First-principles data

| compound | symmetry | theory | remark | result | measured |
|---|---|---|---|---|---|
| Ca$_{2}$Rh$_{3}$Zn | R-3m | r2SCAN | metallic, and in good metals electrons carry most of the heat | Wiedemann–Franz electronic thermal conductivity at 300 K 16 W/m-K; K/μ 2.65; longitudinal sound velocity v$_{L}$ 4.93 km s⁻¹; speed of sound (transverse waves) 2.47 km s⁻¹; average sound velocity 2.77 km s⁻¹; characteristic Debye temperature Θ 317 K; theoretical minimum κ$_{L}$ 0.81 W/m-K | - |
| YPt$_{4}$Au | F-43m | r2SCAN | metallic, and in good metals electrons carry most of the heat | Wiedemann–Franz electronic thermal conductivity at 300 K 30 W/m-K; K/μ 2.48; longitudinal sound velocity v$_{L}$ 4.22 km s⁻¹; speed of sound (transverse waves) 2.16 km s⁻¹; average sound velocity 2.42 km s⁻¹; characteristic Debye temperature Θ 276 K; theoretical minimum κ$_{L}$ 0.70 W/m-K | - |
| SrCoSi | P4/nmm | r2SCAN+rVV10 | metallic, and in good metals electrons carry most of the heat | r²SCAN Wiedemann-Franz electronic thermal conductivity κ$_{el}$ at 300 K 41 W/m-K; K/μ 1.37; longitudinal sound velocity v$_{L}$ 4.48 km s⁻¹; speed of sound (transverse waves) 2.72 km s⁻¹; average sound velocity 3.01 km s⁻¹; characteristic Debye temperature Θ 317 K; theoretical minimum κ$_{L}$ 0.69 W/m-K | - |
| CrSi2-type tantalum digermanide | - | r2SCAN | metallic, and in good metals electrons carry most of the heat | Wiedemann–Franz electronic thermal conductivity at 300 K 17 W/m-K; K/μ 1.40; longitudinal sound velocity v$_{L}$ 5.32 km s⁻¹; speed of sound (transverse waves) 3.22 km s⁻¹; average sound velocity 3.56 km s⁻¹; characteristic Debye temperature Θ 420 K; theoretical minimum κ$_{L}$ 1.0 W/m-K | - |
| BaPtSi | P2$_{1}$3 | r2SCAN | metallic, and in good metals electrons carry most of the heat | Wiedemann–Franz electronic thermal conductivity at 300 K 24 W/m-K; K/μ 2.58; longitudinal sound velocity v$_{L}$ 3.90 km s⁻¹; speed of sound (transverse waves) 1.97 km s⁻¹; average sound velocity 2.21 km s⁻¹; characteristic Debye temperature Θ 226 K; theoretical minimum κ$_{L}$ 0.51 W/m-K | - |
| La$_{2}$AlSi | Amm2 | r2SCAN | metallic, and in good metals electrons carry most of the heat | Wiedemann–Franz electronic thermal conductivity at 300 K 8.6 W/m-K; K/μ 1.56; longitudinal sound velocity v$_{L}$ 4.62 km s⁻¹; speed of sound (transverse waves) 2.72 km s⁻¹; average sound velocity 3.01 km s⁻¹; characteristic Debye temperature Θ 296 K; theoretical minimum κ$_{L}$ 0.61 W/m-K | - |
| VRuIr$_{6}$ | P4/mmm | r2SCAN | metallic, and in good metals electrons carry most of the heat | Wiedemann–Franz electronic thermal conductivity at 300 K 53 W/m-K; K/μ 1.55; longitudinal sound velocity v$_{L}$ 5.86 km s⁻¹; speed of sound (transverse waves) 3.45 km s⁻¹; average sound velocity 3.82 km s⁻¹; characteristic Debye temperature Θ 473 K; theoretical minimum κ$_{L}$ 1.2 W/m-K | - |
| rocksalt columbium carbide | - | r2SCAN | metallic, and in good metals electrons carry most of the heat | Wiedemann–Franz electronic thermal conductivity at 300 K 31 W/m-K; K/μ 1.46; longitudinal sound velocity v$_{L}$ 8.80 km s⁻¹; speed of sound (transverse waves) 5.27 km s⁻¹; average sound velocity 5.83 km s⁻¹; characteristic Debye temperature Θ 774 K; theoretical minimum κ$_{L}$ 2.1 W/m-K | Debye temperature = 637 K (NaCl type, 298 K, diffraction, X-ray Debye-Waller factors) |
| TiW$_{3}$ | Immm | r2SCAN | metallic, and in good metals electrons carry most of the heat | Wiedemann–Franz electronic thermal conductivity at 300 K 64 W/m-K; K/μ 2.71; longitudinal sound velocity v$_{L}$ 4.93 km s⁻¹; speed of sound (transverse waves) 2.45 km s⁻¹; average sound velocity 2.75 km s⁻¹; characteristic Debye temperature Θ 326 K; theoretical minimum κ$_{L}$ 0.87 W/m-K | - |
| LaPtSiN | P4/nmm | r2SCAN | metallic, and in good metals electrons carry most of the heat | Wiedemann–Franz electronic thermal conductivity at 300 K 20 W/m-K; K/μ 2.45; longitudinal sound velocity v$_{L}$ 5.05 km s⁻¹; speed of sound (transverse waves) 2.60 km s⁻¹; average sound velocity 2.91 km s⁻¹; characteristic Debye temperature Θ 338 K; theoretical minimum κ$_{L}$ 0.87 W/m-K | - |
| NdMg | Pm-3m | r2SCAN | metallic, and in good metals electrons carry most of the heat | Wiedemann–Franz electronic thermal conductivity at 300 K 12 W/m-K; K/μ 1.65; longitudinal sound velocity v$_{L}$ 3.84 km s⁻¹; speed of sound (transverse waves) 2.22 km s⁻¹; average sound velocity 2.47 km s⁻¹; characteristic Debye temperature Θ 237 K; theoretical minimum κ$_{L}$ 0.48 W/m-K | - |
| Sc$_{2}$MgGe$_{2}$ | P4/mbm | r2SCAN | metallic, and in good metals electrons carry most of the heat | Wiedemann–Franz electronic thermal conductivity at 300 K 24 W/m-K; K/μ 1.28; longitudinal sound velocity v$_{L}$ 6.29 km s⁻¹; speed of sound (transverse waves) 3.89 km s⁻¹; average sound velocity 4.29 km s⁻¹; characteristic Debye temperature Θ 476 K; theoretical minimum κ$_{L}$ 1.1 W/m-K | - |